crystal  case  theory  remark  result
unsupported (100) slab of rutile GeO2 (space group P42/mnm) containing 10 cation layers  uncovered surfaces  one-shot HSE06 on r²SCAN+rVV10 orbitals and geometries  this method missed its lab check; the k-mesh can miss a band edge  ionisation energy (from the bulk band edge, mean of both faces) 9.54 eV
isolated slab with 3 metal-atom layers built from bulk ferroelectric Pca21 Hf0.5Zr0.5O2 in the (001) orientation  polar axis c, Hf and Zr in alternate planes, 1×2 cell, with 1 × (O²⁻ added on the positive face and O²⁻ taken off on the negative face) per 53 Å² cell, faces named by its polarization as cut  r²SCAN+rVV10  not checked against measurements; the film left that phase as it relaxed, and what it became depends on the search; the k-mesh can miss a band edge  ionisation energy (polarization's positive face) 7.84 eV; ionisation energy (polarization's negative face) 7.40 eV; electron affinity (polarization's positive face) 3.58 eV; electron affinity (polarization's negative face) 3.14 eV; calculated band gap (counting any surface states) 4.26 eV
slab model of the antipolar orthorhombic Pbca HfO2 (201) surface (free-standing, 8 cation layers)  Miller indices referred to a 10.0 × 5.2 × 5.0 Å cell, clean surface  one-shot HSE06 on r²SCAN+rVV10 orbitals and geometries  not checked against measurements; the k-mesh can miss a band edge  ionisation energy (mean of both faces) 6.83 eV; electron affinity (mean of both faces) 1.56 eV; calculated band gap (counting any surface states) 5.27 eV
unsupported (110) slab of rutile TiO2 (space group P42/mnm) containing 4 cation layers  2×1 cell, with 1 × (O replaced by 2 F) on each face per 38 Å² cell  one-shot HSE06 on r²SCAN+rVV10 orbitals and geometries  not checked against measurements; the k-mesh can miss a band edge  ionisation energy (mean of both faces) 9.00 eV
a free-standing (-111) film of 6 cation layers cut from monoclinic (P21/c) HfO2  bare, doped with 1 Ta for Hf and 1 N for O per 44 Å² cell, dopants in the outermost cation layer  r²SCAN+rVV10  not checked against measurements; the k-mesh can miss a band edge  ionisation energy (face near the dopants) 6.57 eV; ionisation energy (far face) 6.85 eV; electron affinity (face near the dopants) 2.61 eV; electron affinity (far face) 2.89 eV; calculated band gap (counting any surface states) 3.95 eV
free-standing ZrO2 slab (parent phase: monoclinic P21/c, orientation: (111), cation layers: 3)  each surface carrying 4 added H2O per 49 Å²  r²SCAN+rVV10  the same calculation in HSE06 missed its lab check; sensitive to the arrangement of H; the k-mesh can miss a band edge  ionisation energy (from the bulk band edge, mean of both faces) 6.37 eV
cubic MgO (110) slab model (rock salt, Fm-3m, 3 cation layers, no substrate)  uncovered surfaces  r²SCAN+rVV10  not checked against measurements; the k-mesh can miss a band edge  ionisation energy (mean of both faces) 4.62 eV; electron affinity (mean of both faces) 2.79 eV; calculated band gap (counting any surface states) 1.83 eV
a free-standing (110) film of 10 cation layers cut from rock salt (Fm-3m) ZnO  bare  one-shot HSE06 on r²SCAN+rVV10 orbitals and geometries  this method missed its lab check; the k-mesh can miss a band edge  ionisation energy (from the bulk band edge, mean of both faces) 6.62 eV
free-standing HfO2 slab (parent phase: monoclinic P21/c, orientation: (-111), cation layers: 6)  unpassivated, 44 Å² surface cell containing 2 Al_Hf and 1 oxygen vacancy, dopants mid-slab  one-shot HSE06 on r²SCAN+rVV10 orbitals and geometries  not checked against measurements; the k-mesh can miss a band edge  ionisation energy (face with the higher vacuum level) 7.62 eV; ionisation energy (face with the lower vacuum level) 7.56 eV; electron affinity (face with the higher vacuum level) 2.26 eV; electron affinity (face with the lower vacuum level) 2.20 eV; calculated band gap (counting any surface states) 5.36 eV
a free-standing (010) film of 7 cation layers cut from β (C2/m) Ga2O3  indexed on a 12.2 × 3.0 × 5.8 Å cell, bare  r²SCAN+rVV10  the same calculation in HSE06 missed its lab check; it may have no barrier to the lower form; only metastable; the k-mesh can miss a band edge  ionisation energy (from the bulk band edge, face with the higher vacuum level) 7.71 eV; ionisation energy (from the bulk band edge, face with the lower vacuum level) 7.51 eV